trigonal Cs3NaAg2H6 in P-3m1 was studied in r²SCAN, where its enthalpy of formation equals -0.16 eV/atom.
Within r²SCAN, cubic LaCo4Sn12 in Im-3 is found to have an enthalpy of formation of -0.02 eV/atom.
Within r²SCAN+U, Na2CeNpCl8 in P-1 is found to have an enthalpy of formation of -2.36 eV/atom.
Ca2RhAg in P4/mmm was studied in r²SCAN, where its enthalpy of formation equals -0.28 eV/atom.
SrZnGe in P63/mmc was studied in r²SCAN, where its enthalpy of formation equals -0.63 eV/atom.
Within r²SCAN, B2 CdO is found to have an enthalpy of formation of -0.83 eV/atom. Experiment gives CdO (monteponite, Fm-3m) a formation enthalpy of -258.2 kJ/mol.
Within r²SCAN, tetragonal Li2PbMgO4 in I-4m2 is found to have an enthalpy of formation of -1.92 eV/atom.
tetragonal Ca6VO8 in I4/mmm was studied in r²SCAN+U, where its enthalpy of formation equals -3.15 eV/atom.
monoclinic ordered RuBr1.5Cl1.5 in Pm was studied in r²SCAN+rVV10, where its enthalpy of formation equals -0.61 eV/atom.
rhombohedral K3Ac3NpS8 in R-3m was studied in r²SCAN+rVV10, where its enthalpy of formation equals -2.10 eV/atom.
Within r²SCAN+rVV10, triclinic C16H18N2O3S in P-1 is found to have an enthalpy of formation of -0.18 eV/atom.
Within r²SCAN, Mn4GaAl in P-1 is found to have an enthalpy of formation of -0.19 eV/atom.
Sr2TiPd3As4 in P-4m2 was studied in r²SCAN, where its enthalpy of formation equals -0.92 eV/atom.
rhombohedral CaRhF6 in R-3 was studied in r²SCAN, where its enthalpy of formation equals -2.67 eV/atom.
Within r²SCAN, monoclinic PtRhO4 in P2/m is found to have an enthalpy of formation of -0.78 eV/atom.
hexagonal Mg6Cu6Zn in P6/mmm was studied in r²SCAN, where its enthalpy of formation equals -0.04 eV/atom.
hexagonal ordered Cs0.5K0.5Po in P-6m2 was studied in r²SCAN+rVV10, where its enthalpy of formation equals -0.86 eV/atom.
Within r²SCAN, tetragonal Ca2Ni4ZnAs3 in P-4m2 is found to have an enthalpy of formation of -0.67 eV/atom.
RbCeZn2Cl8 in R-3 was studied in r²SCAN+U, where its enthalpy of formation equals -1.94 eV/atom.
Within r²SCAN, Zr3Pd4P4 in Pm is found to have an enthalpy of formation of -1.07 eV/atom.
cubic TiCoNiZn in F-43m was studied in r²SCAN, where its enthalpy of formation equals -0.37 eV/atom.
Within r²SCAN+rVV10, Y2GeTe4 in C2/m is found to have an enthalpy of formation of -1.15 eV/atom.
Within r²SCAN, tetragonal ordered YIn0.2Al0.8 in P4/mmm is found to have an enthalpy of formation of -0.47 eV/atom.
trigonal BaPtSbO6 in P312 was studied in r²SCAN, where its enthalpy of formation equals -1.58 eV/atom.
monoclinic Na2CrBr4 in C2/m was studied in r²SCAN+U+rVV10, where its enthalpy of formation equals -1.43 eV/atom.
Within r²SCAN, hexagonal La2Pd2AsP in P-6m2 is found to have an enthalpy of formation of -1.41 eV/atom.
KNiPuBr6 in P-31c was studied in r²SCAN+U, where its enthalpy of formation equals -1.53 eV/atom.
Within r²SCAN+rVV10, triclinic SbAt3Br2Cl6 in P-1 is found to have an enthalpy of formation of -0.56 eV/atom.
monoclinic K3AcNp2Te6 in C2/m was studied in r²SCAN+rVV10, where its enthalpy of formation equals -1.54 eV/atom.
orthorhombic Ba3YSe4 in Cmmm was studied in r²SCAN+rVV10, where its enthalpy of formation equals -2.26 eV/atom.
Within r²SCAN+rVV10, KScCl4 in Pbcn is found to have an enthalpy of formation of -2.46 eV/atom.
Within r²SCAN, Sr3Mg2In in P-3m1 is found to have an enthalpy of formation of -0.23 eV/atom.